## wurtzite AlN, V<sub>Al</sub>–Ge<sub>Al</sub>, charge +1, spin 3/2, about Cs symmetry, nucleus: Al with 4 N at 1.87 to 1.90 Å, 3.18 Å from the atom with the most spin, mean of 2 alike
r²SCAN on HSE06 geometries results
quadrupole coupling constant C<sub>Q</sub>(²⁷Al): 3.79 MHz
∫(ρ↑ − ρ↓) dV over the atom's Voronoi cell: -0.002 electrons